Simulation summary

We ran PBEsol on HSE06 geometries on interstitial Cr (Cr_i) in Si (charge +1, spin 5/2, about Td symmetry, nucleus: Si with 4 Si at 2.33 to 2.35 Å, 4.8 Å from the atom with the most spin, mean of 4 alike) and found that its spin density integrated over the atom's Voronoi cell is 0.023 electrons.